DFT results

formula; symmetry; method; energy of mixing ΔE_mix (reference states: V2Fe3Al and V2Co3Al, both in space group P4/mmm) [meV atom⁻¹]; Voigt-Reuss-Hill Poisson ratio ν_VRH; vL (polycrystal) [km/s]; shear sound speed (polycrystalline) [km/s]; θD from the mean sound velocity [K]
Al2CoFe5V4; I4/mmm, #139; PBEsol; 1.492; 0.285; 7.271; 3.986; 588.2